{"formula": "rhombohedral SrBa₄O₅", "sg": "R-3m", "xc": "hybrid DFT (HSE06)", "calculated VBM–CBM gap [eV]": 3.5}
{"formula": "orthorhombic Cu₂Gd", "sg": "Imma", "xc": "DFT (r2SCAN)", "E_form [eV atom⁻¹]": -0.2}
{"formula": "ZnAlPS", "sg": "P3m1", "xc": "DFT (r2SCAN)", "cell volume per atom [Å3/atom]": 20}
{"formula": "tetragonal SnHf₂Sb₃", "sg": "P-4m2", "xc": "r2SCAN+rVV10", "bulk modulus B [GPa]": 97}
{"formula": "Ca5MnO6", "sg": "C2/m", "xc": "DFT (r2SCAN)", "ρ [g cm⁻³]": 3.67, "formation energy with respect to competing phases [meV per atom]": 25, "cohesive energy E_c [eV atom⁻¹]": 5.53}
{"formula": "rhombohedral RuCa₃LiO₆", "sg": "R-3c", "xc": "DFT (r2SCAN)", "E_form [eV atom⁻¹]": -2.5}
{"formula": "tetragonal ZrGe₂O₆", "sg": "P4₂/mnm", "case": "temperature: 900, bands: hse06, carriers: holes, doping: 19", "xc": "strained cells' levels (r2SCAN, without spin-orbit coupling)", "valence-band deformation potential [eV]": 0.7}
{"formula": "orthorhombic Pd₅Mn₃", "sg": "Cmmm", "case": "wavelength: 827, thickness: 10", "xc": "DFT (r2SCAN)", "yellowness (b*)": -3, "C*": 4, "solar absorptance of a flat surface [%]": 41, "luminous transmittance in daylight (10 nm film) [%]": 13, "hyperbolic bandwidth [eV]": 0.00, "ΔR between polarizations at 827 nm [points]": 3}